Simulation summary

Formula & Space group & Case & Method & Remark & Result \\
\hline
the gas-phase dissociative electron attachment e⁻ + CCl2Br2 → CCl2Br⁻ + Br & - & - & r²SCAN-D4//ωB97X-D3(BJ) & not checked against measurements & thermodynamic energy threshold E$_{thr}$ at 0 K 0.05 eV \\
Nb & Im-3m & Cu migration by the vacancy mechanism, path: the lowest for long-range travel, on Nb's site, paired with a vacancy of Nb & PBEsol & this method makes the host too soft in shear; an unconfirmed saddle; this method missed its lab check & migration energy E$_m$ at ΔV/V$_0$ = -1.5% (hydrostatic) 0.965 eV; migration energy E$_m$ at ΔV/V$_0$ = +1.5% (hydrostatic) 0.894 eV; diffusion barrier with -2% equibiaxial strain applied in the (110) plane (most favourable orientation) 0.895 eV; diffusion barrier with +2% equibiaxial strain applied in the (110) plane (most favourable orientation) 0.869 eV; minimum hopping barrier among orientations at ε = -1% under uniaxial stress σ ∥ [100] 0.939 eV; minimum hopping barrier among orientations at ε = +1% under uniaxial stress σ ∥ [100] 0.935 eV \\
bare Si(100), with buckled dimers (p(2×2)) & - & one impact of a neutral 25 eV Ar atom, incident along the normal, aimed at a point 0.1 Å from the highest Si atom, on a line that passes 0.10 Å from Si at the top and 1.82 Å from Si 1.4 Å below the top, slab at 0 K & r2SCAN & not checked against measurements; one trajectory, not a mean & net impact-induced energy change after slab relaxation, counting departed species at rest and taking the unimpacted slab plus free projectile as zero 3.35 eV \\
the first transition state in the aqueous oxidation of the Ge-Sn bond of Ge(OH)3-SnH3 (a cluster model of GeSn) by peracetic acid & - & 3 further explicit waters, etchant at 1 mol/L, multistep oxidation; at this point: Sn-O forms and Ge-Sn breaks & ωB97M-V/SMD//B3LYP-D4 & - & Wiberg index of the scissile Ge–Sn bond to the leaving group 0.52; central Ge atomic charge (IAO) 1.05 e; intrinsic atomic orbital (IAO) charge of the departing tin 0.85 e \\
amorphous Si$_3$N$_4$ film surface with NH$_2$ and NH site densities of 4.3 and 4.3 nm⁻², respectively & - & bis(tert-butylimido)bis(dimethylamido)molybdenum adsorbed on a full inhibitor layer of butanal (bound by butanal → C4H8O*; 0.9 per nm²), cell footprint 1.16 nm², gas pressure set to 10 Pa & transition-state theory on r²SCAN+rVV10 & not checked against measurements; crowded by its periodic images; one patch of a glass that a learned potential made; the slab has a lower form; with estimated vibrations & lg θ$_{eq}$ for molecular adsorption at 250 °C, with no reactions considered -4.8 \\
HfO2 & Pca21 & B on O's site, on the 4a site with 3 Hf + 1 O neighbours at a mean 2.21 Å & G0W0@r²SCAN + r²SCAN relaxation energies & the host's gap may be too narrow; not converged with the cell's size; not checked against measurements & (3+/2+) thermodynamic transition level above the valence band edge 4.02 eV; (0/1-) thermodynamic transition level above the valence band edge 4.34 eV; (1-/3-) thermodynamic transition level above the valence band edge 4.74 eV \\
dissociation of adsorbed SiHF$_2$ into adsorbed SiHF and F on Rh(111) & - & - & RPBE//rev-vdW-DF2 & not checked against measurements & reaction energy with each species adsorbed separately 1.11 eV \\
amorphous Si$_3$N$_4$ film surface (4.3 NH$_2$/nm² and 4.3 NH/nm²) against amorphous SiO$_2$ film surface (4.1 OH/nm²) & - & initial uptake of MoCl5 after the inhibitor bis(dimethylamino)dimethylsilane (100 Pa; a layer with a one-molecule gap in each cell wherever it stays), P$_{prec}$ = 10 Pa & transition-state theory on optB88-vdW//r²SCAN+rVV10 (no better than guessing on published processes) & r2SCAN+rVV10 missed its lab check on sticking probabilities; first steps on ideal surfaces, not a film's selectivity; one patch of a glass that a learned potential made; the slab has a lower form; this approach missed its lab check on selectivity & log10[uptake rate on Si$_3$N$_4$ / uptake rate on SiO$_2$] at 250 °C 4.1 \\
native copper oxide modeled as Cu$_2$O(100) with 5.6 bridging OH nm⁻² & - & butylphosphonic acid adsorbed, A = 1.43 nm² per cell & transition-state theory on rev-vdW-DF2//r²SCAN+rVV10 & not checked against measurements & molecular desorption activation energy from the local Arrhenius slope at 250 °C 1.32 eV; log10 k$_{des}$ (k$_{des}$ in s⁻¹) for desorption of the intact molecule at 150 °C 5.0; log10 k$_{des}$ (k$_{des}$ in s⁻¹) for desorption of the intact molecule at 250 °C 8.0; log10 k$_{des}$ (k$_{des}$ in s⁻¹) for desorption of the intact molecule at 350 °C 10.0; log10 k$_{des}$ (k$_{des}$ in s⁻¹) for desorption of the intact molecule at 450 °C 11.5 \\
methylated amorphous SiO2 (a model of SiOCH), with 2.8 Si-CH3 and 1.4 OH per nm² & - & reaction O-H* + Hf(MeCp)2Me2 → O-Hf(MeCp)Me2* + MeCpH (Hf(MeCp)2Me2 = dimethylbis(methylcyclopentadienyl)hafnium), 1.45 nm² cell & r²SCAN+rVV10 & not checked against measurements; one patch of a glass that a learned potential made; the slab may have a lower form & reaction energy from the separated reactants to the adsorbed products -0.92 eV; overall reaction energy, separated reactants to separated products -0.43 eV; E$_{des}$ of the gaseous product 0.49 eV \\
gaseous LaCl2I⁺ & - & doublet, cation of: dichloroiodolanthanum & ωB97X-D3(BJ) & - & harmonic vibrational wavenumber (mode 1 of 6, in increasing order) 38 1/cm; harmonic vibrational wavenumber (mode 2 of 6, in increasing order) 68 1/cm; harmonic vibrational wavenumber (mode 3 of 6, in increasing order) 124 1/cm; harmonic vibrational wavenumber (mode 4 of 6, in increasing order) 162 1/cm; harmonic vibrational wavenumber (mode 5 of 6, in increasing order) 336 1/cm; harmonic vibrational wavenumber (mode 6 of 6, in increasing order) 387 1/cm \\
the reaction SiClF3* → SiF3* + Cl* on Si-terminated tetragonal WSi2(112) & - & - & rev-vdW-DF2 & not checked against measurements & reaction energy with each species adsorbed separately -1.28 eV \\